Task: estimate the PBEsol result for MgCdO$_2$ (P4/nmm).
Answer: frequency of the lowest Γ-point optical mode (negative values denote imaginary frequencies) 80.13 cm-1

Q: What does HSE06 give for CdMoIr$_2$ (P4/mmm)?
A: The frequency of the lowest Γ-point optical mode (negative values denote imaginary frequencies) is 103.1 cm-1.